Within HISS, interstitial C near the interface of SiO2 on 4H-SiC(1-100) (1.1 Å into the amorphous SiO2 from interface 1, bonded to 1 C + 1 O at charge +2, bonded to 1 O at charge -2) (remark: one site in one model; includes a wider rearrangement of the stack; its rebonding leaves an atom further out short of a bond; the same calculation in HSE06 missed its lab check) is found to have an E(+1/0) − E_V in terms of the 4H-SiC valence band edge of 1.94 eV and an E(0/-1) − E_V in terms of the 4H-SiC valence band edge of 3.05 eV.